According to HSE06 hybrid DFT, a vacancy of In in InGaZnO4 (P2/m) (Ga and Zn ordered in rows, charge -2, spin 1/2, on the In site with 6 O at a mean 2.19 Å, about Cs symmetry, nucleus: Zn with 5 O at 1.96 to 2.21 Å, 2.02 Å from the atom with the most spin) has a quadrupole coupling constant of ⁶⁷Zn of -7.96 MHz, a quadrupole asymmetry parameter of 0.43, a Voronoi spin population of the atom of 0.006 electrons, a PAW-sphere s spin population of the atom of -0.004 electrons, a net p-electron spin within the atom's projector augmented-wave sphere of -0.005 electrons and an atomic d spin population ρ_d (PAW sphere) of 0.014 electrons. According to HSE06 on r²SCAN geometries, an O vacancy (charge +1; the missing O was bonded to 3 Ga; nearest metals Ga at 1.7 Å, Ga at 1.9 Å, Ga at 2.2 Å, Ga at 3.4 Å and Ga at 3.5 Å) in amorphous In-Ga-O with In:Ga = 1:5 (remark: not checked against measurements; a learned potential made the glass; this form is never the stable one in HSE06) has an overall ESR hyperfine broadening from In, Ga and H nuclei (standard deviation σ) of 64.8 mT, a root-mean-square width of the entire electron spin resonance spectrum arising from indium, gallium and hydrogen hyperfine interactions (neglecting the nucleus that broadens it most) of 39.3 mT and a fractional spin participation ratio in a supercell of approximately 180 atoms of 0.038. At the transition-state theory on PBEsol with r²SCAN+rVV10's prefactor level, a single Cu adatom at an Zn-substituted A-type step of Cu(111), with every second edge atom replaced by Zn (remark: the same calculation in r2SCAN+rVV10 missed its lab check on barriers; the added element's arrangement is assumed) shows a per-path rate constant for interlayer hopping down the step at 25 °C of 110 s⁻¹, a per-path rate constant for interlayer hopping down the step at 100 °C of 13000 s⁻¹, a per-path rate constant for interlayer hopping down the step at 250 °C of 3e+06 s⁻¹ and a per-path rate constant for interlayer hopping down the step at 400 °C of 6.1e+07 s⁻¹. According to r²SCAN on r²SCAN+rVV10 geometries, a surface N atom (bonded to H and 3 Al; level with the adsorbate-free surface's top heavy atom) beside reacted HBr (split into Br (on Al) and H (on N)) on bare (10-10) face of AlN (coverage 1.08 × 10¹⁴ cm⁻²) (remark: other products may be lower) has a Bader effective charge of nitrogen in the ground state of -2.04 e and a Q_Bader of N (final state, incl. core-hole charge) of -1.61 e. At the LAK on r²SCAN geometries level, an In atom (bonded to 6 O at 2.10 to 2.30 Å) in amorphous multicomponent oxide with In, Ga and Zn cations in a mole ratio of 5:1:3 (defect-free quenched configuration #3) (remark: such values missed their lab check, which had only other elements; a learned potential made the glass) shows an indium-115 quadrupolar coupling C_Q of 205 MHz. According to ωB97M-V/SMD//B3LYP-D4 with 12 explicit outer waters, [PbCl2(H2O)] dissolved in water (trigonal-pyramidal geometry, singlet state) has a net intrinsic atomic orbital charge of the outer-sphere water molecules of -0.02 e. At the DD-RSH-CAM level, W on Ga's site in GaAl7N8 (Cm) (an ordered alloy) shows a shortest W–N bond length, q = +3 of 1.86 Å, a tungsten displacement from the lattice site in the +3 charge state of 0.04 Å, a shortest W–N bond length, q = +2 of 1.90 Å, a tungsten displacement from the lattice site in the +2 charge state of 0.10 Å, a shortest W–N bond length, q = +1 of 1.96 Å and a tungsten displacement from the lattice site in the +1 charge state of 0.16 Å. At the optB88-vdW//r²SCAN+rVV10 level, benzoic acid adsorbed on bare (100) face of TiN (1.16 nm² periodic slab model) (remark: not checked against measurements) shows a molecular adsorption energy (negative if bound) of -1.65 eV.